{"formula": "SiF3⁻ formation from gaseous Si(SiH3)F3 by electron-induced dipolar dissociation with loss of SiH3⁺", "xc": "CCSD(T)//ωB97X-D3(BJ)", "remark": "not checked against measurements", "thermochemical threshold energy at 0 K [eV]": 9.27}
{"formula": "α-cristobalite SiO2(101) with 4.9 single silanols per nm²", "case": "surface O atom (bonded to Si, and to Sn of the adsorbate; 0.4 Å below the adsorbate-free surface's top heavy atom) beside the adsorbed product of the step O-Sn(NMe2)3* + NH3 → O-Sn(NH2)(NMe2)2* + HNMe2 (earlier: Sn(NMe2)4 binds at O-H and loses NMe2 as HNMe2), coverage 0.61 per nm²", "xc": "HSE06 ΔSCF on r2SCAN+rVV10 geometries", "remark": "its lab check passed, but had no case like this; the product may have lower forms", "core-level O 1s binding energy (from the vacuum level of the adsorbate-free surface, calibrated to one measured line) [eV]": 536.86, "core-level O 1s binding-energy shift (relative to the substrate's own line) [eV]": -1.10}
{"formula": "clean Ru(0001)", "case": "reaction HfCp(NMe2)3 → C11H22HfN3* + H* (by C-H scission; HfCp(NMe2)3 = (cyclopentadienyl)tris(dimethylamido)hafnium) at a full inhibitor layer of ethanethiol (bound by EtSH → C2H5S* + ½ H2; 6.3 per nm²), 1.57 nm² supercell", "xc": "r2SCAN+rVV10", "remark": "not checked against measurements; a product has no bond to the surface, and might desorb", "reaction energy (from the separated reactants to the adsorbed products) [eV]": 0.50}
{"formula": "intact In–O bond close to the interface between amorphous SiO2 and the amorphous InGaZnO4 beneath it (model 2)", "case": "0.4 Å into the amorphous SiO2 from interface 1, total charge 0, reaction: In-O + NH3 → In-NH2 + H-O", "xc": "DFT (r2SCAN)", "remark": "one path at one site in one model; the bonds that change differ from those named; may include a change elsewhere in the stack; only H's modes are counted, with one too many at the saddle; not checked against measurements", "zero-point correction to the forward barrier (with hydrogen) [eV]": -0.032, "zero-point correction to the forward barrier (with deuterium) [eV]": -0.023, "zero-point correction to the reverse barrier (with hydrogen) [eV]": -0.008, "zero-point correction to the reverse barrier (with deuterium) [eV]": -0.005, "zero-point correction to the reaction energy (with hydrogen) [eV]": -0.025, "zero-point correction to the reaction energy (with deuterium) [eV]": -0.017}
{"formula": "initially bare TiN(100) after substitution of 2.8 N/nm² by O", "case": "0.71 nm² surface cell", "xc": "r2SCAN+rVV10", "mean Bader charge (added O bonded to 5 Ti) [e]": -1.45, "mean O-Ti bond length (added O bonded to 5 Ti) [Å]": 2.209}
{"formula": "Al2O3 on cation-terminated In0.5Ga0.5As(001)", "case": "In atom (bonded to 3 As at 2.68 to 2.75 Å and 1 In at 3.07 Å; 2.1 Å from the defect's centre; 6.8 Å into the In0.5Ga0.5As from the interface) at an As vacancy (charge +1; 7.9 Å into the In0.5Ga0.5As from the interface) in a stack", "xc": "PBEsol ΔSCF on HSE06 geometries", "remark": "atoms' shifts narrowly missed their lab check; one small model of the interface; the alloy is an ordered stand-in", "core-level In 3d binding-energy shift (relative to the same atom without the defect) [eV]": 0.10, "initial-state part of the In 3d shift (relative to the same atom without the defect) [eV]": 0.22, "final-state (screening) part of the In 3d shift (relative to the same atom without the defect) [eV]": -0.12}
{"formula": "bare W(110)", "case": "reaction Hf(NEtMe)4 → Hf(NEtMe)3* + NEtMe* (Hf(NEtMe)4 = tetrakis(ethylmethylamido)hafnium) at a full inhibitor layer of butylphosphonic acid (bound by BuPO3H2 → PC4H10O3* + ½ H2; 5.4 per nm²), 1.48 nm² cell, gas at 10 Pa", "xc": "transition-state theory on rev-vdW-DF2//r2SCAN+rVV10", "remark": "not checked against measurements; a surface atom is drawn up, over an unknown barrier; from a constrained structure, not a true saddle; its electronic state is in doubt; the inhibitors move aside, over an unknown barrier; the top may be a constrained point on the way into the layer; with estimated vibrations", "log10 of the rate constant of the reaction from the adsorbed state in s⁻¹ (250 °C)": -80.3}
{"formula": "bixbyite yttrium sesquioxide", "case": "Mn replacing Y, in its lowest form at each charge", "xc": "DFT (r2SCAN)", "remark": "not checked against measurements", "relaxation volume (charge -1, Fermi level at the valence band top) [Å³]": -3.3, "relaxation volume (charge -1, Fermi level at the conduction band bottom) [Å³]": -7.7}
{"formula": "H interstitial in amorphous In-Ga-Zn-O (In:Ga:Zn = 1:2:1)", "case": "structure 3, 171 atoms per cell", "xc": "DD-PBE0", "remark": "a learned potential made the glass; not checked against measurements", "transition level below conduction band (+1/-1, between each charge's most stable site, counting only the hydride at -1) [eV]": -0.29, "transition level below conduction band (+1/-1, between each charge's most stable site) [eV]": -0.18}
{"formula": "silicon atom replacing selenium in a free-standing 2H-WSe2 monolayer", "xc": "r2SCAN+rVV10 + spin-orbit coupling", "remark": "such values missed their lab check", "transition level above valence band (0/-1) [eV]": 0.61, "transition level below conduction band (0/-1) [eV]": 0.80, "transition level relative to the vacuum level (0/-1) [eV]": -4.48, "transition level above valence band (-1/-2) [eV]": 1.99, "transition level below conduction band (-1/-2) [eV]": -0.58, "transition level relative to the vacuum level (-1/-2) [eV]": -3.10}
{"formula": "manganese substituted for copper at the (112)[1-10] symmetrical tilt grain boundary in theta-CuAl2", "case": "Γ = 1/0.83 atoms/nm²", "xc": "DFT (r2SCAN)", "remark": "not checked against measurements", "segregation energy from a substitutional site in bulk CuAl2 (negative if bound) (most stable site) [eV]": -0.36}
{"formula": "bare Cu(111)", "case": "tetrakis(tert-butoxo)hafnium adsorbed on a full inhibitor layer of 3-hexyne (bound by hexyne → C6H9* + ½ H2; 2.7 per nm²), 1.48 nm² cell", "xc": "r2SCAN+rVV10", "remark": "the inhibitors move aside, over an unknown barrier", "shortest distance from the molecule's O to an inhibitor's H [Å]": 2.55, "height of the precursor's Hf above the undisturbed layer's top heavy atom [Å]": 2.8, "net Bader charge of the adsorbed molecule [e]": 0.00}